Simulation summary

HSE06 predicts that ScInTeS5 (space group P1, No. 1) has a heat of formation of -0.75 eV per atom.